First-principles data

Task: estimate the r2SCAN+rVV10 result for monoclinic Ge2S3Se (space group Pm) (biaxial ε∥ = +2%, (100) plane).
Answer: volume 21 Å³ per atom

Task: estimate the r2SCAN+D3(BJ)-ATM result for orthorhombic Hg2Zn2SSe2Te (space group Pmm2) (remark: doubtful).
Answer: harmonic average of the effective mass of holes over crystal directions 0.108 m0

Q: What does PBEsol give for cubic GaCdSc2 (space group Fm-3m)?
A: The lowest ω_opt(Γ) (< 0 if imaginary) is 131.2 cm-1.

Q: What does PBEsol give for trigonal Ni2HfP2 (space group P-3m1)?
A: The volumetric mass density is 8.579 g/cm³, the nearest-neighbor distance averaged over all atoms is 2.283 angstrom, the a is 3.678 angstrom, the cell length c is 5.913 angstrom and the average of the 6 shortest interatomic distances from the Hf site is 2.634 angstrom.